Calculated properties

gaseous Mo(NtBu)2(OH)2, name: bis(tert-butylimido)dihydroxomolybdenum / binary-encounter-Bethe (BEB) theory on G0W0 levels//ωB97X-D3(BJ) (remark: not checked against measurements) / total electron-impact ionization cross section at 70 eV: 37.0 Å² / total electron-impact ionization cross section at 100 eV: 36.2 Å² / total electron-impact ionization cross section at 200 eV: 29.1 Å² / total electron-impact ionization cross section at 500 eV: 17.2 Å² / total electron-impact ionization cross section at 1000 eV: 10.5 Å²
nickel disilicide (Fm3̄m), (100) cleavage, fluorite structure, cleaved between atomic planes 1.35 Å apart, one face Si-terminated and the other Ni-terminated / DFT (r2SCAN) / rigid decohesion energy at an opening of 1.05 Å: 2.166 J/m^2 / rigid decohesion energy at an opening of 1.4 Å: 2.723 J/m^2 / rigid decohesion energy at an opening of 1.9 Å: 3.269 J/m^2 / rigid decohesion energy at an opening of 2.6 Å: 3.670 J/m^2 / rigid decohesion energy at an opening of 3.6 Å: 3.870 J/m^2 / unrelaxed W_sep at large separation: 3.944 J/m^2
an Al vacancy near the interface of pseudomorphic Al0.5Ga0.5N on GaN(0001), 3.5 Å into the Al0.5Ga0.5N from interface 2, the N face, (000-1), of GaN against Al0.5Ga0.5N, at a site bonded to 4 N / TASK (remark: one site in one model; one charge is only metastable; the defect moves or rebonds away from this site; not converged with the cell's size; the same calculation in HSE06 missed its lab check) / +4/+3 CTL relative to the GaN VBM: -0.67 eV / +3/0 CTL relative to the GaN VBM: -0.04 eV
In-Ga-O in the amorphous phase (In:Ga at. ratio 1:5), Ga atom (bonded to 5 O; 3.45 Å from the defect) at interstitial H (charge -1; as H on metal; nearest metals Ga at 1.5 Å, Ga at 2.6 Å, Ga at 2.7 Å, In at 2.8 Å and Ga at 3.1 Å) / LAK on r2SCAN geometries (remark: such values missed their lab check; a learned potential made the glass; usually not the lowest form at this charge; includes a lasting rearrangement of the glass; the sign means little, as η is near 1) / gallium-71 quadrupolar coupling C_Q: 16.9 MHz